N12 predicts that the (100) surface of BaCo2Ga5 in Immm (10.1 Å film) has a calculated band gap of 0.00 eV.

v2-sregTM gives PtPd5GeSi2 in Amm2 a mean density of states in a window of roughly ±0.2 eV centred on EF of 0.209 states/eV per atom.